r²SCAN predicts that a neutral Si vacancy (3-fold site) in Si6C5Ge [C222] (48-atom cell) has a mean outward relaxation of the nearest neighbours around the defect of 0.006 angstrom and a maximum host-atom displacement Δr_max of 1.785 angstrom.